orthorhombic SiGeO4 (Cmmm), (010) surface plane, thickness t = 15.5 Å by DFT (PBEsol) (remark: doubtful: it includes the strain energy of another functional's geometry) → surface energy 1.1 J/m2
monoclinic Cd6Te3S2Se (Cm) by DFT (PBEsol) → mean electron effective mass 0.07 m_e
Sn5SiGe6 (P3m1), neutral Sn vacancy (site 1 of 5), 36-atom cell, from the pure elements by DFT (PBE) (remark: doubtful: it includes the strain energy of another functional's geometry) → formation energy 1.5 eV
vacancy-ordered double perovskite cesium hexabromostannate (Fm-3m), (111) surface plane, thickness t = 12.5 Å by DFT (PBEsol) → calculated band gap 1.5 eV
rock-salt lutetium monoselenide, (110) surface plane, thickness t = 8.0 Å by DFT (PBE) → work function 3.3 eV
tetragonal AlScN2 (P4/mmm), (110) surface plane, thickness t = 8.7 Å by HSEsol → calculated smallest direct gap 2.487 eV
monoclinic SnPbTe2 (C2/m), (010) surface plane, thickness t = 4.6 Å by r²SCAN+rVV10 → ionization energy 4.7 eV
Ge18SnSi (Cm) by HSE03 → calculated band gap 0.6 eV
rhombohedral BiScO3 (R3c), La substitutional on Sc (La(Sc)), site fraction 1/6 by DFT (PBEsol) (remark: doubtful: two programs disagree under PBEsol) → substitution energy 1.2 eV
tetragonal CoWSi4 (P4/mmm), neutral native Co interstitial (Co(i)), 24-atom supercell, referenced to the pure elements by DFT (PBEsol) → formation energy -0.6 eV
WN (P3m1), neutral N vacancy, under +1% of biaxial strain in the (0001) plane, 36-atom cell, W-rich by PET-OMAD-S (machine-learned potential) → formation energy 0.0 eV
tetragonal CdCs2F4 (I4/mmm), (001) surface plane, thickness t = 7.4 Å by DFT (PBE) → electron affinity 1.4 eV